Computed values

half-Heusler HfCoSb(110) slab (F-43m), ISPIN = 1 | r²SCAN | ionization potential 4.11 eV
orthorhombic Al2CTe (Pna21) | r²SCAN | volume 18.7 Å³ per atom
tetragonal copper magnesium tin selenide (I-4) | r2SCAN+rVV10 | density ρ 5.14 g/cc | energy above the convex hull of competing phases 30 meV/atom | cohesive energy per atom 3.64 eV per atom; vs measured: Cu2MgSnSe4 (tetragonal, I-42m): density = 5.188 g/cm³ (directly measured density)
tetragonal Sr2CuAl7 (P-4m2) | r²SCAN | B_0 61 GPa
monoclinic Cu2Al2Se3S (C2) | r²SCAN | formation energy per atom -0.80 eV per atom
rhombohedral Ba12MgAu7 (R-3) | r²SCAN | density ρ 5.83 g/cc | energy above the convex hull of competing phases 42 meV/atom | cohesive energy per atom 3.05 eV per atom | DOS at E_F 0.93 per eV per atom
TiPd2 (I4/mmm), (001) surface | r²SCAN | surface energy per unit area 1.79 J m⁻²
triclinic indium vanadate (P-1) | HSE06 | total magnetic moment per atom 0.00 μ_B/atom
MnSn(BO3)2 (R-3), (01-12) surface | r2SCAN+U | surface energy per unit area 0.96 J m⁻²
cubic Ca3InO(100) slab (Pm-3m) | RPBE | ΔE_ads of undissociated H2O at the RPBE level -0.42 eV
monoclinic Gd3(BO3)2F3 (C2/c) | r²SCAN | formation energy per atom -3.61 eV per atom
orthorhombic BaSm2Te4 (Pnma) | r²SCAN | B_0 40 GPa